Compound; Symmetry; System; Method; N(E) within ~0.4 eV of EF [states/eV per atom]
Zr-Ag compound ZrAg; R3̄m; scandium incorporated on the zirconium sublattice, 1 in 16; r2SCAN; 0.922